DFT results

According to MACE-MPA-0 (machine-learned potential), In3SbS6 (space group P21/m) has a bulk elastic modulus of 17 GPa. According to DFT-r2SCAN, the (001) facet of dipotassium tetrafluorozincate (space group I4/mmm, no. 139) (13.0 Å film) has an IP of 5.57 eV. According to DFT-r2SCAN, a neutral Sn vacancy in UPdSn (space group P63/mmc) (36-atom cell, from the pure elements) has an E<sub>f</sub> of 2.00 eV. At the DFT-HSE06 level, the (11-20) facet of Sc<sub>4</sub>C<sub>2</sub>SbTe (space group P-6m2, no. 187) (6.9 Å film) shows an E<sub>vac</sub> − E<sub>CBM</sub> of 3.23 eV. According to rVV10, a Bi substitutional on S (site 2 of 2) in Ga<sub>3</sub>Se<sub>2</sub>S (space group P3m1, no. 156) (1 in 6) has a substitution energy E<sub>sub</sub> of 2.28 eV. According to rev-vdW-DF2, CaSnGeP<sub>2</sub> (space group R3m, no. 160) has a median photon energy hν for optical transitions of 2.578 eV and a ΔH<sub>mix</sub> relative to CaGe<sub>2</sub>P<sub>2</sub> (R-3m) and CaSn<sub>2</sub>P<sub>2</sub> (R-3m) of 3.396 meV atom⁻¹. According to DFT-r2SCAN, NbMo<sub>2</sub>WIr<sub>8</sub>Al<sub>4</sub> (space group I4/mmm, no. 139) has a density of states within about 0.4 eV of the Fermi energy of 0.321 states/eV per atom and a ΔH<sub>mix</sub> relative to MoWIr<sub>4</sub>Al<sub>2</sub> (P4/mmm) and NbMoIr<sub>4</sub>Al<sub>2</sub> (P4/mmm) of -7.777 meV atom⁻¹. According to DFT-r2SCAN, a neutral interstitial H atom in La<sub>3</sub>Au<sub>2</sub>Ag<sub>3</sub> (space group P-62m, no. 189) (24-atom cell, from the pure elements) has an E<sub>f</sub> of -0.46 eV. At the DFT-PBEsol level, the (001) surface of NbRu6Al5 (space group Immm) (6.4 Å film) shows a surface energy of 2.52 J m⁻². At the MS0 level, Cd<sub>3</sub>PtAu<sub>2</sub> (space group P4/mmm, no. 123) shows a computed energy gap of 0.00 eV. At the DFT-HSE06 level, InCu5Ga2 (space group I4/mmm) (remark: doubtful: it includes the strain energy of another functional's geometry) shows an E<sub>form</sub> of -0.03 eV per atom. At the DFT-r2SCAN level, a neutral Pd monovacancy in Ti<sub>2</sub>PdSi<sub>2</sub> (space group P4/mbm, no. 127) (30-atom cell) shows a mean radial displacement of the defect's first coordination shell (positive outward) of -0.103 Å and a largest displacement magnitude among host-lattice atoms of 0.104 Å. At the DFT-PBEsol level, an Ag substitutional on Pd (site 3 of 3) in Sr<sub>2</sub>Pd<sub>4</sub>Sn<sub>3</sub>As (space group P-4m2, no. 115) (1 in 16) shows a density of states within about 0.4 eV of the Fermi energy of 0.481 states/eV per atom. At the DFT (LDA) level, the (100) facet of La<sub>3</sub>Cu<sub>2</sub>Zn<sub>7</sub> (space group C2/m, no. 12) (13.2 Å film) shows a density of states within about 0.2 eV of the Fermi energy of 0.614 states/eV per atom. According to DFT-HSE06, the (110) facet of AuCu<sub>8</sub> (space group I4/mmm, no. 139) (10.9 Å film) has a computed energy gap of 0.00 eV. According to MACE-MPA-0 (machine-learned potential), a neutral Ge monovacancy (site 6 of 6) in SnGe<sub>6</sub>STe<sub>6</sub> (space group Cm, no. 8) (42-atom cell, from the pure elements) has an E<sub>f</sub> of -0.21 eV.